Simulation summary

r2SCAN run on tetragonal ZrSiO₄(110) surface [#141], 9.4 Å slab finished: electron affinity = 3.42 eV
PBE run on ordered GeTe₀.₅Se₀.₅, isolated sheet finished: theoretical energy gap = 0.97 eV
PBEsol run on orthorhombic PtNiSi₂(100) surface [#31], 3.5 Å slab finished: work function Φ = 4.86 eV
PBE run on trigonal CaMg₂Sb₂ [#164] finished: theoretical largest gap near E_F = 0.737 eV, theoretical occupied-unoccupied gap = 0.737 eV